First-principles data

With ωB97X-D3(BJ), we obtain for gaseous CoCp(CO)(N2)⁻ (doublet, anion of: carbonyl(cyclopentadienyl)(dinitrogen)cobalt) (remark: the ion is at best metastable) a Hirshfeld spin population on the carbonyl ligand of -0.30 and a Hirshfeld spin population on the dinitrogen ligand of -0.19.